We ran optB88-vdW//PBE0-D3(BJ) on the gas-phase reaction cyclo[C(CH(CH3)2)CH2CH2C(CH3)CHCH] → cyclo[C(CH(CH3)2)CHCH2C(CH2)CHCH] + H2 (remark: not checked against measurements) and found that its reaction enthalpy at 298 K is 98.3 kJ/mol.

We ran DFT (r2SCAN) on BaZn5 (Cmcm, No. 63) (r2SCAN-relaxed structure, c < b < a) and found that its ballistic conductance per area (across the (111) plane) is 0.417 ×10¹⁵ S/m².

We ran ωB97X-D3(BJ) on the gas-phase protolysis Si(CH3)3(N(CH3)2) + N2H4 → Si(CH3)2(N(CH3)2)(NHNH2) + CH4 and found that its activation entropy at 298 K and 1 bar (from separated reactants, singlet path) is -185.8 J/(mol K) and its zero-point contribution to the activation enthalpy (from separated reactants, singlet path) is -2.7 kJ/mol.

We ran RPBE on r2SCAN+rVV10 geometries on single Ru atom on defective monolayer h-BN (free-standing, single N vacancy) (remark: the same calculation in r2SCAN+rVV10 missed its lab check) and found that its binding energy (at its deepest site, against the free atom, positive if bound) is 5.56 eV, its energy relative to the free atom (at the transition state for passing through) is -1.47 eV, its energy relative to an adatom on the pristine sheet (at its deepest site) is -5.21 eV and its energy relative to an adatom on the pristine sheet (at the transition state for passing through) is -1.12 eV.

We ran r2SCAN+rVV10 on a Cl atom (in Cl3Ge; bonded to Ge; one of 3 alike) of reacted GeCl4 (split into Cl3Ge (on Ge) and Cl (on Si)) on Si0.5Ge0.5(100)-(2×1), with one H on each dimer atom (coverage 0.82 per nm²) (remark: one random arrangement of the alloy; other products may be lower) and found that its bond length Cl-Ge is 2.16 Å and its height above the adsorbate-free surface's top heavy atom is 3.2 Å.

We ran LAK ΔSCF on r2SCAN geometries on an O atom (neighbours In at 2.07 Å (which has 5 O), In at 2.14 Å (5 O), In at 2.18 Å (5 O), In at 2.33 Å (6 O)) in a-In2O3 (defect-free, melt-quenched sample 4) (remark: not checked against measurements; a learned potential made the glass) and found that its core-level O 1s binding-energy shift (relative to its element's mean in the defect-free film) is 0.24 eV.

We ran DFT (LDA) on a coherent rutile TiO2/SiO2 multilayer with periodic (001) stacking (alternating 3 and 3 cation planes, zero stress, space group Amm2, ideal rutile axes with a ≤ b) (remark: not checked against measurements; the cell is polar, so this may be a frozen ferroelectric's response; undoped rutile TiO2 comes out much too soft) and found that its ionic polarization from formal charges is 18.5 μC/cm².

We ran r2SCAN+rVV10 on the etch step (*Si)2(*SiF)Si• + ClF3(g) → (*Si)2(*SiF)SiF + ClF2(g) (the dangling bond taking F from ClF3) on dimer-reconstructed Si(100)-(2×1) surface with each dimer atom capped by one F (1.18 nm² surface cell) and found that its zero-point correction to the adsorption energy before reaction is 0.02 eV.

We ran DFT (r2SCAN) on N_O in a-InGaZnO4 (mean of the values at the individual sites) (remark: a learned potential made the glass; not checked against measurements, and a related check on crystals missed) and found that its transition level above valence band (+1/-1) is 0.63 eV.

We ran HSE06 + Boltzmann transport with a constant mean free path on tetragonal TaNi3 (geometry optimized at the r²SCAN level) (remark: the same calculation in r2SCAN missed its lab check) and found that its apparent carrier density from the size of the mean Hall coefficient at 295 K is 7.21 ×10²² cm⁻³ and its Hall mobility at 295 K per nm of mean free path is 0.645 cm²/(V s).

When gaseous Mo(CF3)F5 (name: pentafluoro(trifluoromethyl)molybdenum) is calculated with ωB97X-D3(BJ), the Mo-C distance is 2.201 Å, the shortest Mo-F distance (center to ligand) is 1.814 Å, the longest Mo-F distance (center to ligand) is 1.831 Å, the smallest C-Mo-F angle is 74 degrees, the largest C-Mo-F angle is 131 degrees and the smallest F-Mo-F angle is 81 degrees.

When the product-side complex on the gas-phase ligand-exchange pathway from MoOCl3 + AlI3 to MoOCl2I + AlClI2 (S = 1/2) is calculated with ωB97X-D3(BJ), the entropy at 298 K and 1 bar relative to the separated reactants is -187.1 J/(mol K), the Mo-I distance (additional bond between the two reactants) is 2.73 Å, the Mo-I Mayer bond order (additional bond between the two reactants) is 0.80, the Cl-Al distance (additional bond between the two reactants) is 2.23 Å, the Cl-Al Mayer bond order (additional bond between the two reactants) is 0.73 and the total Hirshfeld charge on the first reactant's atoms is -0.08 e.